DFT results

Q: What does r²SCAN, by a search for non-collinear orders give for perovskite manganese(II) titanate?
A: The net moment with spins free to turn is 0.00 μB per formula unit.

Task: estimate the r²SCAN+U, by a search for non-collinear orders result for monoclinic MgFeGe2O6 (C2/c, No. 15).
Answer: net moment with spins free to turn 0.00 μB per formula unit

Task: estimate the r²SCAN+rVV10, by a search for non-collinear orders result for Zn3MnS4 (P3m1).
Answer: net moment with spins free to turn 0.00 μB per formula unit

Q: What does r²SCAN+U, by a search for non-collinear orders give for tetragonal Sr2FeAlO6 (P4/mmm, No. 123)?
A: The net moment with spins free to turn is 4.13 μB per formula unit.